formula & symmetry & theory & result \\
\hline
Rb2Cr2NpS6 & C2/m & r²SCAN & magnitude of the Cr quadrupole coupling constant 2.19 MHz; max. NQR freq. (Cr) 1.10 MHz \\
VRh2Zn & Fm-3m, cubic & r²SCAN & saturation magnetization 0.20 T; P(EF) 65 % \\
Mn2Co & Imma, orthorhombic & r²SCAN & C44 71.0 GPa; C55 123 GPa; C66 128 GPa \\
K2PuBr6 & C2/m, monoclinic & r2SCAN+rVV10 & saturation magnetization 0.15 T \\
CeYTe6 & Amm2, orthorhombic & r2SCAN+rVV10 & calculated VBM–CBM gap 0.00 eV \\
Ba2LaAlTe5 & Cmc21, orthorhombic & r2SCAN+rVV10 shifted to the HSE06 gap & refractive index for 589 nm light polarised parallel to the a-axis 3.01; RI at 589 nm (along b) 2.85; refractive index along the c axis at 589 nm 2.93 \\
Pd2AgCd3 & P4/mmm, tetragonal & r²SCAN & unscreened Drude plasma energy 7.42 eV; smallest eigenvalue of the unscreened plasma frequency tensor 6.93 eV; plasmonic figure of merit −ε′/ε″ at 633 nm 1.8; percentage of solar radiation absorbed by an opaque slab 24 %; daylight transmittance of a 10 nm film 49 %; spectral width of the indefinite-permittivity range 0.00 eV \\
Rb2Pt3NpS6 & Fmmm, orthorhombic & r2SCAN+rVV10 & formation energy per atom -1.15 eV per atom \\
Sc5Ir4Au & P4/mmm & r²SCAN & density of states at the Fermi energy 0.28 per eV per atom \\
Mg2Pt9Ge & P4/mmm, tetragonal & r²SCAN & volume 15.2 A^3/atom \\
lovozerite-type Na8ZrSi6O18 & - & r²SCAN & ΔE(VB1–VB2) 0.00 eV \\
BaPtZnIn & R3m, rhombohedral & r²SCAN & formation energy per atom -0.65 eV per atom \\
LaCoGe2 & Cmcm, orthorhombic & r²SCAN & C44 67.5 GPa; C55 49.1 GPa; C66 60.1 GPa \\
Zr2MnIr3 & R-3m, rhombohedral & r²SCAN & net magnetic moment μ 0.00 Bohr magnetons per atom \\
Na2MnHf2Te6 & C2/m, monoclinic & r2SCAN+rVV10 shifted to the HSE06 gap & refractive index for 589 nm light polarised parallel to the a-axis 3.04; RI at 589 nm (along b) 3.31; index of refraction at 589 nm for light polarized perpendicular to the ab-plane 3.37 \\
MnPt12Ga3 & P4/mmm, tetragonal & r²SCAN & Mn-projected spin moment magnitude from a calculation with spin-orbit coupling 4.06 μ_B \\